crystal, symmetry, method, width of the hyperbolic frequency range [eV], average interband contribution to Im(ε) in the 800–2500 nm range
Ta7Mo, R-3m, DFT-r2SCAN, 0.00, 38
IrCuZn4, Cmcm, DFT-r2SCAN, 0.00, 31